Q: What does DFT (r2SCAN) give for orthorhombic GaAg3 [Pmmn]?
A: The principal EFG component Vzz at the Ga site is -1.02 ×10²¹ V/m², the asymmetry parameter η of the Ga EFG tensor is 0.55, the magnitude of e²qQ/h at the Ga site is 4.21 MHz and the position of the highest-frequency peak in the gallium NQR spectrum is 2.21 MHz.

Q: What does r²SCAN+rVV10 give for triclinic C7H13EuN2O12 [P-1]?
A: The average Bader volume per N atom is 13.1 Å3, the average Bader volume per H atom is 2.2 Å3, the average Bader volume per Eu atom is 14.2 Å3, the average Bader volume per C atom is 6.8 Å3 and the average Bader volume per O atom is 16.5 Å3.

Q: What does DFT (r2SCAN) give for InSn4S5 [I4/m]?
A: The E_form is -0.41 eV per atom.

Task: estimate the DFT (r2SCAN) result for CrSi2-type VGe2.
Answer: wavelength at the reflectance minimum 430 nm and minimum reflectance of the dip 48 %

Q: What does DFT (r2SCAN) give for tetragonal Ca5Si2As [I4/mcm]?
A: The elastic tensor component C11 is 103 GPa, the elastic tensor component C12 is 20.6 GPa, the elastic tensor component C13 is 24.7 GPa, the elastic tensor component C33 is 66.4 GPa, the elastic tensor component C44 is 32.9 GPa and the elastic tensor component C66 is 41.8 GPa.

Q: What does r²SCAN+rVV10 shifted to the HSE06 gap give for tetragonal UPtBa2S6 [I4/m]?
A: The n(0) is 2.91, the electronic part of the relative permittivity (εel) is 8.46, the refractive index at 589 nm is 3.68, the birefringence in the long-wavelength limit is 0.161, the optical birefringence at 589 nm is 0.542 and the energy at which direct absorption first reaches 1 per micrometre is 2.08 eV.

Task: estimate the DFT (r2SCAN) result for rhombohedral Ga4Au2PdCa [R-3m].
Answer: Bader partial charge averaged over Ca sites 1.46 e, Bader partial charge averaged over Pd sites -0.82 e, Bader partial charge averaged over Au sites -1.06 e and Bader partial charge averaged over Ga sites 0.37 e

Task: estimate the r²SCAN+rVV10 shifted to the HSE06 gap result for rhombohedral Tb3LaK4Se8 [R-3m] (remark: 4f levels left out).
Answer: calculated onset–gap separation (E_onset − E_gap) 0.55 eV, energy at which direct absorption first reaches 10 per micrometre 3.50 eV, α_direct at λ = 589 nm 0.00 per μm and theoretical maximum power conversion efficiency of a 0.5 μm thick solar cell from direct absorption 2.0 %

Q: What does DFT (r2SCAN) give for ScMgAgAu [F-43m]?
A: The dNN(Mg–Ag) is 2.89 Å, the dNN(Sc–Ag) is 2.89 Å and the dNN(Sc–Au) is 2.89 Å.

Q: What does r²SCAN+rVV10 give for cubic SnAc3N [Pm-3m]?
A: The interband imaginary permittivity ε″ at 0.5 eV is 11, the interband imaginary permittivity ε″ at 0.75 eV is 17, the interband imaginary permittivity ε″ at 1 eV is 25, the interband imaginary permittivity ε″ at 1.25 eV is 14, the interband imaginary permittivity ε″ at 1.5 eV is 11 and the interband imaginary permittivity ε″ at 2 eV is 17.

Q: What does DFT (r2SCAN) give for monoclinic NbTaCa2N4 [P2/m]?
A: The atomic volume is 12.1 Å³ per atom.

Task: estimate the DFT (r2SCAN) result for CaPdZn3 [Cmcm].
Answer: CIELAB lightness 87, CIELAB a* -1, CIELAB b* (+ yellow, − blue) 11 and metric chroma C*ab 11